DFT results

r²SCAN+rVV10 gives Bi1 F8 Tl1 (space group P2₁) a ρ_calc of 5.42 g cm⁻³, a decomposition energy (negative if stable) of 39 meV per atom and a cohesive energy (E_coh) of 3.17 eV atom⁻¹. DFT-PBE predicts that RhPb (space group P6/mmm) has a ρ_calc of 11.94 g cm⁻³, a decomposition energy (negative if stable) of -10 meV per atom, a cohesive energy (E_coh) of 4.40 eV atom⁻¹ and a D(E_F) of 0.36 per eV per atom. DFT-r2SCAN predicts that Cu2Zn2S3 (space group Cm) has a ρ_calc of 4.50 g cm⁻³ and a cohesive energy (E_coh) of 3.40 eV atom⁻¹. r²SCAN+rVV10 predicts that NaAlS2 (space group I-42d) has a ρ_calc of 2.14 g cm⁻³ and a cohesive energy (E_coh) of 4.17 eV atom⁻¹. DFT-r2SCAN predicts that As2 O29 Th16 (space group I4̄2m) has a ρ_calc of 9.56 g cm⁻³, a decomposition energy (negative if stable) of 153 meV per atom and a cohesive energy (E_coh) of 7.74 eV atom⁻¹. r²SCAN+U predicts that FeO2 (space group P42/mnm) has a ρ_calc of 4.81 g cm⁻³ and a decomposition energy (negative if stable) of 144 meV per atom. In experiments on TaN (hexagonal, P-62m), the cohesive energy is 7.8 eV per atom (atomization enthalpy at 298 K, thermochemical cycle). In experiments on TaN (phase not stated), the density is 14.4 g/cm³. r²SCAN+rVV10 predicts that theta-tantalum mononitride has a ρ_calc of 15.12 g cm⁻³, a decomposition energy (negative if stable) of 12 meV per atom, a cohesive energy (E_coh) of 7.99 eV atom⁻¹ and a D(E_F) of 0.03 per eV per atom. DFT-r2SCAN gives L12 TiIr3 (space group Pm-3m) a ρ_calc of 18.16 g cm⁻³, a decomposition energy (negative if stable) of -109 meV per atom, a cohesive energy (E_coh) of 7.30 eV atom⁻¹ and a D(E_F) of 0.67 per eV per atom. r²SCAN+rVV10 gives La1 P1 Pt1 (space group P6₃/mmc) a ρ_calc of 9.63 g cm⁻³, a decomposition energy (negative if stable) of -112 meV per atom, a cohesive energy (E_coh) of 6.18 eV atom⁻¹ and a D(E_F) of 0.29 per eV per atom. DFT-r2SCAN predicts that Ba1 O6 Pb1 Ti2 (space group Pmm2) has a ρ_calc of 6.86 g cm⁻³, a decomposition energy (negative if stable) of 5 meV per atom and a cohesive energy (E_coh) of 6.08 eV atom⁻¹. r²SCAN+rVV10 predicts that RbSbF₆ (rubidium hexafluoroantimonate) (space group R3̄) has a ρ_calc of 4.35 g cm⁻³, a decomposition energy (negative if stable) of -271 meV per atom and a cohesive energy (E_coh) of 3.95 eV atom⁻¹. DFT-r2SCAN gives Al1 Li3 Se3 (space group P3m1) a ρ_calc of 3.15 g cm⁻³, a decomposition energy (negative if stable) of 90 meV per atom and a cohesive energy (E_coh) of 3.52 eV atom⁻¹. Experiment gives LuAlO3 (Pnma) a density of 8.4 g/cm³ (298 K, Ce-activated). DFT-r2SCAN predicts that LuAlO3 (space group R-3) has a ρ_calc of 7.60 g cm⁻³ and a decomposition energy (negative if stable) of 155 meV per atom. DFT-r2SCAN gives LaYSe3 (space group Pnma) a ρ_calc of 5.51 g cm⁻³, a decomposition energy (negative if stable) of 5 meV per atom and a cohesive energy (E_coh) of 5.41 eV atom⁻¹. DFT-r2SCAN predicts that As1 La1 Rh1 (space group P6₃/mmc) has a ρ_calc of 7.96 g cm⁻³, a decomposition energy (negative if stable) of 25 meV per atom, a cohesive energy (E_coh) of 5.33 eV atom⁻¹ and a D(E_F) of 0.99 per eV per atom. DFT-r2SCAN predicts that CoAl3O6 (space group R-3) has a ρ_calc of 4.60 g cm⁻³, a decomposition energy (negative if stable) of 25 meV per atom and a cohesive energy (E_coh) of 6.04 eV atom⁻¹. DFT-r2SCAN predicts that AcTh3N5 (space group R3m) has a ρ_calc of 10.20 g cm⁻³ and a cohesive energy (E_coh) of 6.74 eV atom⁻¹. DFT-r2SCAN predicts that TiMo2B4 (space group Immm) has a ρ_calc of 7.06 g cm⁻³, a decomposition energy (negative if stable) of 25 meV per atom, a cohesive energy (E_coh) of 6.57 eV atom⁻¹ and a D(E_F) of 0.36 per eV per atom. DFT-r2SCAN predicts that Eu2 Ni3 Sb4 (space group P4̄m2) has a ρ_calc of 8.01 g cm⁻³, a decomposition energy (negative if stable) of 16 meV per atom, a cohesive energy (E_coh) of 3.81 eV atom⁻¹ and a D(E_F) of 0.60 per eV per atom. r²SCAN+rVV10 predicts that Th2COSe (space group P63mc) has a ρ_calc of 9.17 g cm⁻³, a decomposition energy (negative if stable) of 37 meV per atom and a cohesive energy (E_coh) of 7.38 eV atom⁻¹.